substitutional thorium impurity at the Σ5 (210)[001] symmetric tilt grain boundary in face-centered cubic iridium, uniaxial tensile strain along the GB normal at 0 K with fixed transverse dimensions, one thorium atom per 0.17 nm² of GB, bicrystal of 30 sites, 3.9 Å wide at its narrowest, 13 Å between GBs by DFT-r2SCAN (remark: not checked against measurements; less sure, as a step didn't converge; the clean boundary gave way in part first, so it may depend much on the loading steps) -> ideal tensile strength change vs. pristine GB -26.6 %
substitutional fluorine impurity at the Σ5 (310)[001] symmetric tilt grain boundary in face-centered cubic copper, uniaxial tensile strain along the GB normal at 0 K with fixed transverse dimensions, one fluorine atom per 0.20 nm² of GB, bicrystal of 40 sites, 3.6 Å wide at its narrowest, 12 Å between GBs by RPBE (remark: not checked against measurements; the boundary with F gave way in part first, so it may depend much on the loading steps) -> ideal tensile strength change vs. pristine GB -35.8 %